formula; case; functional; remark; result
interstitial O in amorphous InGaZnO4 of low density (5.53 g/cm³); at a site where it rests at charge 0 as a peroxide ion, with O bonded to Zn at 1.96 Å, In at 2.13 Å, and O bonded to In at 2.18 Å, In at 2.24 Å, In at 2.33 Å, Fermi level at the conduction band minimum, against ½O2; DD-PBE0; "a learned potential made the glass; not checked against measurements, and a related check on crystals missed; one site in one model"; formation energy in charge state 0 0.49 eV
fluorine substituting for oxygen in amorphous indium gallium oxide with In:Ga = 1:2; EF = EC, relative to ½F2 and ½O2, O site with Ga neighbors at 1.88, 1.94, 2.03 and 2.07 Å in the pristine host; HISS; "a learned potential made the glass; not checked against measurements; one site in one model"; formation energy in charge state +1 0.00 eV
one added water molecule (whole or as two hydroxyls) in amorphous In-Ga oxide (In:Ga = 1:1); at a site beside a void where it rests at charge 0 as two hydroxyls, with O bonded to In at 2.16 Å, In at 2.16 Å, Ga at 2.17 Å, and O bonded to Ga at 2.09 Å, In at 2.18 Å, Fermi level at the conduction band minimum, against water vapour; DD-PBE0; "a learned potential made the glass; not checked against measurements, and a related check on crystals missed; without dispersion; one site in one model"; formation energy in charge state 0 -0.76 eV
SiHCl/Ir(111); -; rev-vdW-DF2; this method missed its lab check; formation energy referenced to gas-phase SiH4, HCl and H2 -2.83 eV
PF(ads) on NiSi2(111) with Si termination; -; optB88-vdW//rev-vdW-DF2; the same calculation in rev-vdW-DF2 missed its lab check; formation energy referenced to gas-phase HF, PH3 and H2 -0.60 eV
Ru(MeCp) adsorbed on Ru(0001); -; rev-vdW-DF2; this method missed its lab check; formation energy relative to Ru(s), CH4(g) and H2(g) 5.32 eV
CCHCHCHCO on the (111) surface of rhodium precovered with 7.9 oxygen atoms per nm²; slab cell with a surface area of 1.01 nm²; optB88-vdW//rev-vdW-DF2; "the same calculation in rev-vdW-DF2 missed its lab check on clean surfaces; the layer rearranges into a higher form than its reference, and a lower one may exist; the search may have missed a lower arrangement of the layer"; "formation energy referenced to gas-phase CH4, H2O and H2 7.03 eV; shift in adsorption energy vs. the clean surface (positive if weaker) 1.92 eV"
BC adsorbed on Si-terminated IrSi(011) (axes b < a < c); -; RPBE//rev-vdW-DF2; "the same calculation in rev-vdW-DF2 missed its lab check; the surface itself rearranges"; formation energy referenced to gas-phase BH3, CH4 and H2 2.34 eV
SiCl adsorbed on Si-terminated C54-TiSi2(111); -; rev-vdW-DF2; this method missed its lab check; formation energy referenced to gas-phase SiH4, HCl and H2 -1.02 eV
interstitial O in amorphous In-Zn-O with an In/Zn atomic ratio of 1/3; at a site where it rests at charge 0 as a peroxide ion, with O bonded to Zn at 1.99 Å, In at 2.20 Å, In at 2.52 Å, and O bonded to Zn at 1.95 Å, In at 2.14 Å, Fermi level at the conduction band minimum, against ½O2; HISS; "a learned potential made the glass; not checked against measurements, and a related check on crystals missed; a single hole may be bound too weakly; one site in one model"; formation energy in charge state -1 0.18 eV
SiHOC(CH3)(CHC(CH3)(O))(ad) on the (011) face of PtSi ending in a layer of Si (b axis shortest, c axis longest); -; r2SCAN+rVV10//rev-vdW-DF2; the same calculation in rev-vdW-DF2 missed its lab check; formation energy referenced to gas-phase CH4, H2O, SiH4 and H2 2.70 eV
Rh(CH3)(PF3)2 adsorbate on the Al/Rh-terminated RhAl(110) facet; -; rev-vdW-DF2; this method missed its lab check; formation energy (reference states: Rh(s), CH4(g), HF(g), PH3(g), H2(g)) -4.22 eV
F_O in amorphous In-Ga-Zn-O (In:Ga:Zn = 2:3:1); at an O site with original Ga–O bonds of 1.87 and 2.04 Å and In–O bonds of 2.26 and 2.41 Å, EF at the CBM, referenced to ½F2 and ½O2; DFT (r2SCAN); "a learned potential made the glass; not checked against measurements; one site in one model; may include the glass's own relaxation"; formation energy in charge state +1 -0.82 eV
CoH/Co(0001); -; r2SCAN+rVV10//rev-vdW-DF2; "the same calculation in rev-vdW-DF2 missed its lab check; some starts fell apart, so it may be short-lived"; formation energy referenced to solid cobalt and H2 gas 0.65 eV
W(CH3)2 adsorbate on the silicon-terminated (112) face of tetragonal-phase WSi2; -; rev-vdW-DF2; "this method missed its lab check; some starts fell apart, so it may be short-lived"; formation energy relative to W(s), CH4(g) and H2(g) 1.12 eV
AlH3Br/Mo(110); -; RPBE//rev-vdW-DF2; "the same calculation in rev-vdW-DF2 missed its lab check; a bond is so stretched that an adsorbate may be little more than its pieces; some starts fell apart, so it may be short-lived"; formation energy relative to Al(s), HBr(g) and H2(g) -2.92 eV
F_O in amorphous In-Ga-Zn-O (In:Ga:Zn = 1:1:2); substituting for O that had bonds to Ga (1.90 Å), Zn (2.08 and 2.25 Å) and In (2.09 Å), n-type limit (EF at CBM), ½F2 and ½O2 reservoirs; hybrid DFT (HSE06); "a learned potential made the glass; not checked against measurements; one site in one model; the ion has left its site, so it's more like an interstitial near a neutral vacancy; includes a lasting rearrangement of the glass"; formation energy in charge state -1 -0.04 eV
a-In-Ga-Zn-O (In:Ga:Zn = 1:3:6) containing an F_i defect; fluoride site at q = -1, F–Ga bond lengths 1.91 and 2.02 Å, Fermi level at the CBM, referenced to ½F2; HISS; "a learned potential made the glass; not checked against measurements; one site in one model"; formation energy in charge state -1 -4.03 eV
SiBr2I(ads) on Mo3Si(110) with Si termination; -; rev-vdW-DF2; this method missed its lab check; formation energy referenced to gas-phase HBr, SiH4, HI and H2 -4.19 eV
SiClOCH(CH2N(CH3)2)(CH3) adsorbed on Ni/Si-terminated NiSi(111); -; r2SCAN+rVV10//rev-vdW-DF2; the same calculation in rev-vdW-DF2 missed its lab check; formation energy (against CH4(g), NH3(g), H2O(g), SiH4(g), HCl(g) and H2(g)) 1.30 eV
a-In-Ga-Zn-O (In:Ga:Zn = 1:2:1) containing an O_i defect; at a site where it rests at charge 0 as a peroxide ion, with O bonded to Zn at 2.00 Å, Zn at 2.03 Å, Zn at 2.14 Å, and O bonded to Ga at 2.03 Å, Fermi level at the conduction band minimum, against ½O2; DFT (r2SCAN); "a learned potential made the glass; not checked against measurements, and a related check on crystals missed; one site in one model"; "formation energy in charge state 0 0.71 eV; formation energy in charge state -2 -0.95 eV"
atomic N adsorbed on N/Ti-terminated TiN(100); -; r2SCAN+rVV10//rev-vdW-DF2; the same calculation in rev-vdW-DF2 missed its lab check; energy of formation from NH3(g) and H2(g) 1.94 eV
F_O in amorphous In-Ga-Zn-O (In:Ga:Zn = 4:1:1); on the oxygen site formerly bound to gallium at 2.00 Å, zinc at 2.07 Å and indium at 2.27 and 2.30 Å, Fermi energy at the conduction band edge, with respect to ½F2 and ½O2; DD-PBE0; "a learned potential made the glass; not checked against measurements; one site in one model"; formation energy in charge state +1 -1.37 eV
W(C2H5)F adsorbed on W(110); -; rev-vdW-DF2; this method missed its lab check; formation energy (reference phases: W(s), CH4(g), HF(g), H2(g)) -0.05 eV
interstitial C near the SiO2/4H-SiC interfaces on both polar faces; 4.5 Å into the amorphous SiO2 from interface 2, the C face, (000-1), of 4H-SiC against SiO2, bonded to 1 O + 1 Si at charge +2, bonded to 1 O + 2 Si at charge -2, Fermi level at the VBM of 4H-SiC, against graphite; HISS; "one site in one model; includes a wider rearrangement of the stack; not converged with the cell's size; not checked against measurements"; defect formation energy in charge state -2 12.30 eV
SiClI2 adsorbed on Ni-terminated δ-Ni2Si(100) (axes b < a < c); -; RPBE//rev-vdW-DF2; "the same calculation in rev-vdW-DF2 missed its lab check; a bond is so stretched that an adsorbate may be little more than its pieces; some starts fell apart, so it may be short-lived"; formation energy referenced to gas-phase HCl, SiH4, HI and H2 -3.34 eV
Cl occupying the oxygen site in a-In2O3; EF = EC, relative to ½Cl2 and ½O2, O site with In neighbors at 2.10, 2.18, 2.21 and 2.22 Å in the pristine host; hybrid DFT (HSE06); "a learned potential made the glass; not checked against measurements; one site in one model"; formation energy in charge state +1 1.13 eV
CH3C(N)CH2O/Cu(111); -; RPBE//rev-vdW-DF2; the same calculation in rev-vdW-DF2 missed its lab check; formation energy referenced to gas-phase CH4, NH3, H2O and H2 5.51 eV
SiCl2CH3 adsorbed on Si-terminated TaSi2(10-12); -; r2SCAN+rVV10//rev-vdW-DF2; the same calculation in rev-vdW-DF2 missed its lab check; formation energy referenced to gas-phase CH4, SiH4, HCl and H2 -2.30 eV
interstitial hydrogen near the interface of a HfO2/SiO2 stack on Si0.75Ge0.25(001) strained to the Si lattice; 1.6 Å into the amorphous SiO2 from interface 4, the lower (001) face of Si0.75Ge0.25 against SiO2, bonded to 1 O at charge +1, bonded to 1 Si at charge -1, Fermi level at the VBM of Si0.75Ge0.25, against H2 molecules; hybrid DFT (HSE06); "one site in one model; probably a metastable form; not checked against measurements"; defect formation energy in charge state -1 1.78 eV
V_O near the a-Al2O3/a-InGa3Zn2O8 interface; 0.7 Å from interface 1 in a-Al2O3, coordinated by 3 Al, EF at the a-InGa3Zn2O8 VBM, chemical potential referenced to O2 molecules; hybrid DFT (HSE06); "one site in one model; a lower structure may be missing; not checked against measurements"; defect formation energy in charge state +2 -1.48 eV
TaCp(CO)2 adsorbed on N-terminated ε-TaN(10-11); -; RPBE//rev-vdW-DF2; the same calculation in rev-vdW-DF2 missed its lab check; formation energy (reference phases: Ta(s), CH4(g), H2O(g), H2(g)) 7.59 eV